DFT results

When an O atom (bonded to 3 In and 1 Ga; 2.86 Å from the defect) at an O vacancy holding two H (charge 0; as two H on metals; the missing O was bonded to 2 Ga and 1 Zn; nearest metals Ga at 1.9 Å, Zn at 2.1 Å, Ga at 2.2 Å, In at 3.4 Å and Ga at 3.7 Å) in reduced-density amorphous InGaZnO<sub>4</sub> (ρ = 5.24 g cm⁻³) is calculated with LAK on r²SCAN geometries (remark: such values missed their lab check; a learned potential made the glass), the C_Q (e²qQ/h) of ¹⁷O is 2.33 MHz.